Calculated properties

crystal	method	remark	shortest bond from adsorbate N to surface Co [Å]	shortest bond from adsorbate Si to surface Co [Å]	shortest bond from adsorbate Si to surface Si [Å]	shortest bond from adsorbate I to surface Co [Å]	shortest bond from adsorbate I to surface Si [Å]	longest C-N bond length within the adsorbate [Å]
SiIN(C(CH3)(NCH3))(CH3) adsorbed on Co/Si-terminated CoSi(100)	rev-vdW-DF2	an adsorbate has partly split; close to its periodic image, so may depend on the cell's size	2.02	2.20	2.49	2.64	3.03	1.47